DFT results

Compound & Symmetry & Method & Result \\
\hline
ordered TiGa$_{0.5}$Al$_{1.5}$ & Cmmm, #65 & DFT (r2SCAN) & intraband plasma frequency 3.59 eV; √⟨v_F²⟩ 4.50 ×10⁵ m/s; product of electrical resistivity ρ and carrier mean free path λ 18.4 ×10⁻¹⁶ Ω m²; lowest Drude plasma frequency 3.01 eV; highest plasma frequency ω$_{p}$ in any direction 4.10 eV; resistivity–mean free path product along the best axis 13.8 ×10⁻¹⁶ Ω m² \\
Na$_{2}$BaOS & Cmcm, #63 & DFT (r2SCAN) & valence-band separation E$_{v1}$ − E$_{v2}$ 0.00 eV \\
Ba$_{2}$NpSe$_{4}$ & Pbam, #55 & hybrid DFT (HSE06) & calculated smallest direct gap 2.06 eV \\
TcC$_{4}$H$_{6}$S$_{4}$ & C2/m, #12 & r2SCAN+rVV10 & average net Bader charge per Tc atom 1.00 e; average net Bader charge per C atom -0.16 e; average net Bader charge per H atom 0.08 e; average net Bader charge per S atom -0.21 e \\
Ba$_{4}$SrPt & Cmcm, #63 & DFT (r2SCAN) & DOS at E$_{F}$ with SOC 0.72 per eV per atom \\
Tl$_{2}$Al$_{2}$O(PO$_{4}$)$_{2}$ & P$\bar{1}$, #2 & DFT (r2SCAN) & m$_{h}$* (16° from b) 1.8 m₀; hole effective mass m$_{h}$* at 27° from the (100) normal 6.5 m₀; hole mass 2° off the ab-plane normal 34 m₀ \\
Ca2La3Si3O13 & P63/m & DFT (r2SCAN) & conduction-band effective mass parallel to the ab plane 34 m₀; electron m* (∥ c) 2.8 m₀ \\
Na$_{3}$LiNiRuO$_{6}$ & C2, #5 & hybrid DFT (HSE06) & calculated smallest direct gap 2.46 eV \\